Computed values

Within transition-state theory on r2SCAN+rVV10, the reaction O-H* + Hf(NMe2)4 → O-Hf(NMe2)3* + HNMe2 (Hf(NMe2)4 = tetrakis(dimethylamido)hafnium) at a full inhibitor layer of butyl(dimethylamino)dimethylsilane (bound by SiMe2(nBu)(NMe2) + H* → SiC6H15* + C2H7N; 2.5 per nm²) on OH-terminated amorphous HfO₂ (6.7 OH nm⁻²) (10 Pa gas pressure, 1.19 nm² cell) (remark: not checked against measurements; a surface atom is drawn up, over an unknown barrier; an unconfirmed saddle; one patch of a glass that a learned potential made; with estimated vibrations) is found to have a log10 of the attempt frequency for reaction from the adsorbed state in s⁻¹ at 250 °C of 9.9 and a log10 of the first-order rate constant for reaction of the adsorbed species, in s⁻¹, at 250 °C of -16.0.

The reaction [C8H11O2Si]* + Mo(CO)6 → [C8H11O2Si]Mo(CO)5* + CO at a full inhibitor layer of trimethoxy(phenyl)silane (bound by SiPh(OMe)3 + H* → SiC8H11O2* + CH4O; 1.8 per nm²) on OH-terminated amorphous Al₂O₃ (7.2 OH nm⁻²) (10 Pa gas pressure, 1.11 nm² cell) was studied in transition-state theory on ωB97M-V//r2SCAN+rVV10 (remark: not checked against measurements; one patch of a glass that a learned potential made; the slab has a lower form; with estimated vibrations), where its Arrhenius activation energy for reaction from the adsorbed state (250 °C) equals 1.25 eV, its log10 of the first-order rate constant for reaction of the adsorbed species, in s⁻¹, at 250 °C equals 0.8, its log10 of the back-reaction rate constant in s⁻¹ at 250 °C equals 7.4 and its log10 of the reactive sticking probability at 250 °C equals -9.8.

The reaction RuCp2 → C10H9Ru* + H* (by C-H scission, on the surface's metal atoms; RuCp2 = bis(cyclopentadienyl)ruthenium) on W(110), with half a layer of O in threefold hollows (2×1) (1.13 nm² cell) was studied in r2SCAN+rVV10, where its dTS(C–H) of the bond cleaved in the reaction equals 1.46 Å, its lower bound on the saddle-point imaginary frequency equals 1051 1/cm and its zero-point energy of the transition state less that of the separated reactants equals -0.14 eV.

Within transition-state theory on optB88-vdW//r2SCAN+rVV10, the reaction Hf(NMe2)4 → Hf(NMe2)3* + NMe2* (Hf(NMe2)4 = tetrakis(dimethylamido)hafnium) at a full inhibitor layer of CF3C2H4SH (bound by CF3C2H4SH → C3H4SF3* + ½ H2; 5.7 per nm²), less one molecule per cell, on clean Ru(0001) surface (10 Pa gas pressure, 1.57 nm² cell) (remark: not checked against measurements; a surface atom is drawn up, over an unknown barrier; from a constrained structure, not a true saddle; the reference layer relaxed to a lower form; with estimated vibrations) is found to have a log10 of the first-order rate constant for reaction of the adsorbed species, in s⁻¹, at 250 °C of -49.8.